First-principles data

DFT (PBEsol) gives YSc2In2N5 (space group R3m, no. 160) a length of lattice vector a of 3.294 Å, a c-axis lattice parameter of 39.42 Å, a crystallographic density D_x of 6.434 g/cc and an average nearest-neighbour interatomic distance of 2.289 Å.
PBE+U predicts that Cu2VSiO5 (space group P2_1, no. 4) has a length of lattice vector a of 4.268 Å, a length of lattice vector b of 6.863 Å, a c-axis lattice parameter of 6.782 Å and a lattice parameter β (conventional cell) of 91.80 deg.
PW91 gives TiCo2Al (space group P4/mmm, no. 123) a mean density of states in a window of roughly ±0.2 eV centred on E_F of 0.657 states/eV per atom and a mean Fermi speed of 2.738 10⁵ m/s.
DFT (PBE) gives ScInN2 (space group R-3m) a c13 of 87.23 GPa, a c33 of 352.5 GPa, a c44 of 93.44 GPa, a Poisson's ratio (Voigt–Reuss–Hill average) of 0.243, a polycrystalline longitudinal sound velocity of 7.183 km/s and a transverse wave speed c_T in a polycrystalline solid of 4.184 km/s.